{"formula": "BiSb5Se3Te6", "sg": "No. 8", "xc": "rVV10", "ΔE_f [eV atom⁻¹]": -0.2}
{"formula": "WReSe4", "sg": "Cm", "xc": "optB88-vdW", "remark": "doubtful: it includes the strain energy of another functional's geometry", "ΔE_f [eV atom⁻¹]": -0.3}
{"formula": "In5AlGa2Te8", "sg": "No. 5", "xc": "SCAN", "remark": "doubtful: it includes the strain energy of another functional's geometry", "ΔE_f [eV atom⁻¹]": -0.3}
{"formula": "ScV4N5", "sg": "No. 123", "xc": "DFT-PBEsol", "remark": "doubtful: it includes the strain energy of another functional's geometry", "ΔE_f [eV atom⁻¹]": -0.8}